yttrium zirconium nitride (Y5ZrN6) (C2/m) by DFT-r2SCAN => elastic constant (C46) 2.3 GPa